crystal  method  d(Si-Br) to the leaving ligand in the reactant [Å]  summed Wiberg-Mayer bond order to the departing ligand  inverse compliance constant of the breaking bond [N/m]  atoms-in-molecules (AIM) charge on the leaving ligand in the reactant [e]  non-ZPE-corrected dissociation energy to fragments in their unrelaxed geometries [kJ mol⁻¹]
gas-phase reaction SiBr4 → SiBr3 + Br  PBE0-D3(BJ)  2.192  0.93  240  -0.67  373
gas-phase reaction SiBr2 → SiBr + Br  PBE0-D3(BJ)  2.246  1.12  195  -0.67  376